At the rev-vdW-DF2 level, SiCl(CH$_{3}$)$_{3}$ adsorbed on the Ru (0001) facet shows a shortest bond from adsorbate Cl to surface Ru of 2.55 Å, a longest C-Si bond length within the adsorbate of 1.87 Å and a Si-Cl bond length within the adsorbate of 2.16 Å.